DFT results

Sr$_5$Pt$_4$ (space group C2/m) by DFT (r2SCAN) (remark: doubtful: the result may have an error that comes from the set-up or the analysis) => mean radius of the first coordination shell around the strontium site 3.204 Å
Sr4Au2O (space group P21/m) by DFT (r2SCAN) => mean radius of the first coordination shell around the strontium site 2.353 Å
ordered SrCuCrTe$_{0.5}$S$_{2.5}$ (space group Pm) by DFT (r2SCAN) => mean radius of the first coordination shell around the strontium site 3.233 Å